Simulation summary

wurtzite GaN in P63mc, Sb on Ga's site, charge +1, spin 1/2, about C3v symmetry, nucleus: Ga with 4 N at 1.94 to 1.98 Å, 7.34 Å from the atom with the most spin by PBEsol on HSE06 geometries (remark: the isotropic part lacks core polarization) → isotropic ⁶⁹Ga hyperfine coupling a 12.1 MHz, axial ⁶⁹Ga hyperfine coupling b (A∥ = a + 2b) 0.32 MHz